In experiments on TiBa2Si2O8 (P4bm), the shear modulus is 42.1 GPa (fresnoite, single crystal, 298 K, isotropic average). At the PBEsol level, fresnoite (TiBa2Si2O8) shows a shear elastic modulus of 33 GPa and a Young's modulus E of 88 GPa.
According to r2SCAN+rVV10, ordered Mg0.75Zn0.25Se (space group P-43m) has a shear elastic modulus of 19 GPa and a Young's modulus E of 52 GPa.
According to r2SCAN, Y3GeO7 (space group C2221) has a shear elastic modulus of 85 GPa and a Young's modulus E of 218 GPa.
At the r2SCAN level, GaZnBa (space group P-6m2) shows a shear elastic modulus of 14 GPa and a Young's modulus E of 38 GPa.
According to r2SCAN, TaPt (space group P4/mmm) has a shear elastic modulus of 129 GPa and a Young's modulus E of 333 GPa.
According to r2SCAN+rVV10, TiN4O12 (space group P21/c) has a shear elastic modulus of 7 GPa and a Young's modulus E of 19 GPa.
According to r2SCAN, Cu2GeTeS2 (space group Cc) has a shear elastic modulus of 31 GPa and a Young's modulus E of 81 GPa.
According to r2SCAN+rVV10, SnZnSbAs (space group Cc) has a shear elastic modulus of 31 GPa and a Young's modulus E of 78 GPa.
According to r2SCAN, Pt2Sc2Li (space group Immm) has a shear elastic modulus of 34 GPa and a Young's modulus E of 93 GPa.
At the r2SCAN+rVV10 level, MgSr2H6 (space group P-3) shows a shear elastic modulus of 34 GPa and a Young's modulus E of 79 GPa.
According to r2SCAN, rhombohedral GdCr3B4O12 has a shear elastic modulus of 74 GPa and a Young's modulus E of 197 GPa.
According to r2SCAN+rVV10, VS3 (space group P21/m) has a shear elastic modulus of 25 GPa and a Young's modulus E of 64 GPa.